orthorhombic tridymite (silica) in C2221, +4.5% strain applied along the [010] axis by revPBE (remark: doubtful) → reciprocal of the direction-averaged inverse hole effective mass 2.406 m_e
BaK2S2 in P-3m1, -0.5% strain applied along the [11-20] axis by r2SCAN+rVV10 (remark: doubtful) → reciprocal of the direction-averaged inverse hole effective mass 2.575 m_e